Ti3Co3GeSi2 in P-62m, -1% uniaxial strain along [1-100]
functional: DFT (PBE)
density of states within about 0.2 eV of the Fermi level: 0.755 states/eV per atom
largest spin moment on one atom: 0.000 μB
energy relative to the unstrained cell: 0.929 meV/atom
uniaxial stress, positive in tension: -2.202 GPa

PbZnTe$_{2}$ in R-3m, #166
functional: PET-OMat-S (machine-learned potential)
volume: 29 Å³/atom

VCr4SiC in Cmc21
functional: DFT (PBE)
net magnetic moment: 0.0 μB/atom

ordered HfGa$_{0.5}$Al$_{0.5}$ in Cmmm, #65, +1% biaxial strain in the (010) plane
functional: DFT (PBE)
volume: 19 Å³/atom